First-principles data

crystal	system	theory	remark	initial-state Cu 2p core-level binding-energy shift relative to the perfect crystal (single atom 3.5 Å from the defect center, lower value of the 2 inequivalent sites at that distance) [eV]	copper 2p initial-state chemical shift in binding energy, referenced to the perfect lattice and averaged over the 2 atoms in the higher-valued of 2 distinct sets lying 3.5 Å from the centre of the defect [eV]	Cu 2p EB(defective) − EB(pristine) in the initial-state picture for an atom 3.6 Å from the defect centre [eV]	Cu 2p EB(defective) − EB(pristine) in the initial-state picture for an atom 4.6 Å from the defect centre [eV]	Cu 2p EB(defective) − EB(pristine) in the initial-state picture for an atom 4.7 Å from the defect centre [eV]	initial-state Cu 2p core-level binding-energy shift relative to the perfect crystal (single atom 4.8 Å from the defect center, lower value of the 2 inequivalent sites at that distance) [eV]
cuprite Cu2O	Cl substitutional on O adjacent to a Na substitutional on Cu (ClO–NaCu), charge state +1	r2SCAN	such values missed their lab check, which had only other elements	-0.17	0.30	0.60	0.61	0.60	0.59